DFT results

Task: estimate the r2SCAN meta-GGA result for TiAl2GaO6 in R3 (remark: doubtful: it includes the strain energy of another functional's geometry).
Answer: mixing energy relative to TiAl3O6 and TiGa3O6 in the R3 structure 7.535 meV per atom